When TiNiCuGa in F-43m is calculated with DFT (r2SCAN), the mean Bader basin volume (Ti) is 9.7 Å³, the mean Bader basin volume (Ni) is 14.3 Å³, the mean Bader basin volume (Cu) is 13.2 Å³ and the mean Bader basin volume (Ga) is 13.9 Å³.